DFT results

Within LAK, Lu (No. 194) is found to have a m_spin(Lu) of 0.34 μB.